Calculated properties

Formula	Case	Theory	Remark	Base-10 logarithm of the oxidized-TiN-to-SiO₂ uptake rate ratio at 150 °C	Base-10 logarithm of the oxidized-TiN-to-SiO₂ uptake rate ratio at 250 °C
TiN(111) bearing a full monolayer of O on the next N sites, one third of them capped with H, vs. amorphous SiO₂ at 4.1 OH/nm²	initial uptake of HfCl4 after the inhibitor (dimethylamino)trimethylsilane (100 Pa; a layer with a one-molecule gap in each cell wherever it stays), precursor gas at 10 Pa	transition-state theory on optB88-vdW//r2SCAN+rVV10 (no better than guessing on published processes)	r2SCAN+rVV10 missed its lab check on sticking probabilities; first steps on ideal surfaces, not a film's selectivity; one patch of a glass that a learned potential made; the slab has a lower form; this approach missed its lab check on selectivity; uptake on SiO2 may be too high; uptake on oxidised TiN is rough	0.4	1.0